Computed values

Formula & Space group & Case & Method & Remark & Result \\
\hline
zinc-blende SiGe & F-43m & O$_\text{i}$-B$_\text{Si}$ complex, an ordered alloy, charge -1, C1 but nearly Cs symmetry, local vibrational mode: the 2nd highest of 6, mainly a stretch of Ge-B & RPBE at r2SCAN's lattice & the structure may be metastable in r2SCAN & harmonic wavenumber (64-site cell, one k-point) 605 cm-1 \\
clean (0001) surface of ruthenium & - & band of the rock of CH3 bonded to three Ru (4 modes per cell) at the reacting site before the step AlMe2* → AlMe* + Me* (earlier: AlMe3 monomer dissociates at its bond to Me), 1.0 nm² surface cell & DFT (PBEsol) & such values missed their lab check in r2SCAN+rVV10; one Me had left the Al atom beforehand, which the equation doesn't show; other bonds also changed, which the equation doesn't show & harmonic wavenumber (intensity-weighted mean) 425 cm-1 \\
OH–Si(111) with one OH on every atop site & - & band of the Si-O stretch of OH bonded to Si (4 modes per cell) at the reacting site after the step O-H* + MoO2Cl2 → O-MoO2Cl* + HCl, 1.2 nm² surface cell & r2SCAN+rVV10 & an idealized termination; the product may have lower forms & harmonic wavenumber (intensity-weighted mean) 819 cm-1; harmonic wavenumber with D in place of H 830 cm-1 \\
α-cristobalite SiO2(101) with 4.9 single silanols per nm² & - & band of the bend of OH bonded to Sn (mixed with the bend of OH bonded to Si; one mode per cell) at the reacting site after the step Sn-O-H* + HfCl4 → Sn-O-HfCl3* + HCl (earlier: SnCl4 binds at O-H and loses Cl as HCl, then H2O replaces the grafted group's Cl with OH, releasing HCl (three times)), 1.6 nm² cell & DFT (PBEsol) & such values missed their lab check in r2SCAN+rVV10; the product may have lower forms & harmonic wavenumber 888 cm-1 \\
clean (110) surface of molybdenum & - & band of the antisymmetric C-H stretch of CH3 bonded to Si (2 modes per cell) at the reacting site after the step SiMe3(NMe2) → SiMe3* + NMe2*, 1.1 nm² surface cell & DFT (PBEsol) & such values missed their lab check in r2SCAN+rVV10; the product may have lower forms & harmonic wavenumber (intensity-weighted mean) 3022 cm-1 \\
clean (111) surface of iridium & - & band of the symmetric C-H stretch of CH3 bonded to Ir (one mode per cell) at the reacting site before the step Me* + H* → CH4 (earlier: CH4 dissociates at a bond to H), 1.0 nm² surface cell & r2SCAN+rVV10 & such values missed their lab check in r2SCAN+rVV10 & harmonic wavenumber 3002 cm-1; anharmonic wavenumber (Morse estimate) 2869 cm-1; harmonic wavenumber with D in place of H 2146 cm-1 \\
hafnium zirconate & Pc & La$_\text{Zr}$-C$_\text{O}$ complex, polar orthorhombic phase, Hf and Zr in alternate (001) planes, charge 0, at a 3-fold site of O, C1 symmetry, local vibrational mode: the only one, mainly a stretch of O-C & PBEsol at r2SCAN's lattice & its lab check passed, but had no case like this & harmonic wavenumber 957 cm-1 \\
w-aluminium nitride & - & Y$_\text{Al}$-B$_\text{Al}$ complex, charge -1, Cs symmetry, local vibrational mode: the 3rd highest of 3, mostly of atoms other than the defect's B, in a phonon gap & HSE06 at r2SCAN's lattice & its lab check passed, but had no case like this & harmonic wavenumber 603 cm-1 \\
bare Rh(111) & - & band of the C-C stretch of CH bonded to two C and Rh (mixed with the bend of CH bonded to two C and Rh; the highest in wavenumber of 3 such; 2 modes per cell) at the reacting site after the step RuCp2 → Ru(C5H5)* + C5H5*, 1.0 nm² cell & DFT (PBEsol) & such values missed their lab check in r2SCAN+rVV10; the product may have lower forms & harmonic wavenumber (intensity-weighted mean) 1273 cm-1 \\
rhombohedral lanthanum aluminum oxide & - & H$_\text{i}$-Sr$_\text{La}$ complex, charge 0, C1 symmetry, local vibrational mode: the 2nd highest of 3, a bend or wag of H across its bond to O & HSE06 at r2SCAN's lattice & - & harmonic wavenumber 1138 cm-1 \\
cubic Y2O3 & Ia-3 & Ca on Y's site next to interstitial H, charge 0, C1 symmetry, local vibrational mode: the 3rd highest of 3, a bend or wag of H across its bond to O & PBEsol at r2SCAN's lattice & - & harmonic wavenumber 773 cm-1 \\
4H-carborundum & - & Mg$_\text{Si}$-B$_\text{Si}$ complex, 4H polytype, charge -2, C1 symmetry, local vibrational mode: the 3rd highest of 3, mostly of atoms other than the defect's B, in a phonon gap & HSE06 at r2SCAN's lattice & its lab check passed, but had no case like this & harmonic wavenumber 663 cm-1 \\